Calculated properties

tetragonal lanthanum platinum germanide (LaPtGe) in I4_1md; DFT (PBEsol); ρ 10.04 g/cm³; density of states at the Fermi level 0.61 per eV per atom
tetragonal tantalum tungsten antimonide (Ta6W5Sb2) in P4/mmm; r2SCAN meta-GGA; ρ 15.17 g/cm³; crystal binding energy relative to isolated atoms 7.20 eV/atom; density of states at the Fermi level 0.536 per eV per atom